First-principles data

- F-43m SiGe host with phosphorus incorporated at 3.7% of the germanium lattice positions (8.7×10²⁰ cm⁻³), ordered alloy, periodic array of neutral dopants, at the undoped r2SCAN lattice, no spin-orbit coupling: LAK on r2SCAN geometries (remark: not checked against measurements) dopant-induced VB edge shift (host-core reference) -0.066 eV, spectral weight retained by the valence band edge 98 %, P contribution to the valence band maximum 1.0 %, energy shift of the bottom of the conduction band on doping, with the cores of the host atoms lined up -0.084 eV, remaining spectral weight at the bottom of the conduction band 96 %, CBM weight on P 4.6 %